Computed values

Q: What does rev-vdW-DF2//r2SCAN+rVV10 give for isopropoxodimethylaluminium adsorbed on a full inhibitor layer of bis(dimethylamino)dimethylsilane (bound by SiMe2(NMe2)2 + H* → SiC4H12N* + C2H7N; 1.8 per nm²), less one molecule per cell, on amorphous Al2O3 with 7.2 OH per nm² (1.11 nm² cell) (remark: not checked against measurements; one patch of a glass that a learned potential made; the slab has a lower form)?
A: The molecular adsorption energy (negative if bound) is -2.20 eV.

Q: What does rev-vdW-DF2 give for *AlHF → *AlH + *F on the Al/Ni-terminated NiAl(110) facet?
A: The Al-F distance in the transition state (breaking bond) is 2.87 Å, the magnitude of the transition state's imaginary frequency (rigid slab) is 41 cm-1, the net Bader charge on the adsorbate in the transition state is -0.03 e and the zero-point correction to the forward barrier is -0.03 eV.